Computed values

According to LDA, Au1 Ga1 Zr1 [F4̄3m] has a hole conductivity effective mass (directional harmonic mean) of 0.270 m_0. According to LDA, Ag1 Au1 Ca2 Te6 Y2 [Amm2] has a hole conductivity effective mass (directional harmonic mean) of 0.299 m_0. At the PBEsol level, ordered K₀.₅Rb₀.₅BiS₂ [C2] shows a hole conductivity effective mass (directional harmonic mean) of 2.552 m_0, a Voigt–Reuss–Hill shear modulus of 10.09 GPa, an E_Hill of 25.34 GPa, a Poisson's ratio from the Hill-averaged bulk and shear moduli of 0.256 and a longitudinal sound speed in the polycrystalline material of 2.595 km/s. According to LDA, Al1 Ca1 Ga1 S4 [Cmcm] has a hole conductivity effective mass (directional harmonic mean) of 1.233 m_0. At the r2SCAN+D3(BJ)-ATM level, Lu1 O4 Sb1 [I4₁/a] (remark: doubtful) shows a hole conductivity effective mass (directional harmonic mean) of 2.818 m_0. At the N12 level, LiAgGa2Se3Te [P1] shows a hole conductivity effective mass (directional harmonic mean) of 0.353 m_0. At the r2SCAN level, La1 Li2 O4 Rh1 [P2/m] shows a hole conductivity effective mass (directional harmonic mean) of 3.714 m_0. According to WC, Hg1 K1 Na1 Te2 [I4̄m2] has a hole conductivity effective mass (directional harmonic mean) of 0.096 m_0, a Voigt–Reuss–Hill shear modulus of 7.81 GPa, an E_Hill of 21.02 GPa, a C11 of 44.90 GPa and a C12 of 9.47 GPa. At the WC level, Ba3 O1 Se2 [P3̄m1] shows a hole conductivity effective mass (directional harmonic mean) of 0.546 m_0. According to r2SCAN, Bi3 Cd2 Cs1 Mg2 [P4mm] (remark: doubtful: the gap is so narrow that the bands may be inverted) has a hole conductivity effective mass (directional harmonic mean) of 0.211 m_0. At the optPBE-vdW level, Ca1 Nb1 O6 Sb1 [Cm] (remark: doubtful) shows a hole conductivity effective mass (directional harmonic mean) of 3.423 m_0. At the GAM level, Ba2 Br1 Lu1 O3 [P4/nmm] (remark: doubtful) shows a hole conductivity effective mass (directional harmonic mean) of 1.375 m_0.